Calculated properties

DD-PBE0 on HSE06 geometries gives Al on Mg's site next to a vacancy of Mg in MgO in Fm-3m (charge +1, spin 1, about C2v symmetry, nucleus: Mg with 6 O at 2.04 to 2.15 Å, 2.15 Å from the atom with the most spin, mean of 4 alike) an e²qQ/h for ²⁵Mg of 3.90 MHz and a net spin within the atom's Voronoi cell of -0.005 electrons.